Calculated properties

crystal  symmetry  system  method  mean outward shift of the defect site's first shell of neighbours [Å]  largest shift of a host atom [Å]
Cu4In3Sn  Pmm2  neutral Sn vacancy, 32-atom cell  r2SCAN  0.075  0.191